Simulation summary

DFT-HSE06 gives vanadium at the Hf position in monoclinic hafnium(IV) oxide (charge 0, spin 1/2, about C1 symmetry, nucleus: O with 1 V at 1.88 Å and 2 Hf at 2.10 to 2.17 Å, 1.88 Å from the atom with the most spin) a local p-channel spin population (PAW-sphere projection) of -0.014 electrons.